Simulation summary

- kyanite-type Al2GeO5, start: r²SCAN, carriers: holes: G0W0 from r²SCAN, with spin-orbit coupling where it matters, averaged at 300 K, over all directions mean hole mass by G0W0 2.48 mₑ
- CdSiAs2 (P-42c), start: r²SCAN, carriers: holes: G0W0 from r²SCAN, with spin-orbit coupling where it matters, averaged at 300 K, over all directions mean hole mass by G0W0 0.28 mₑ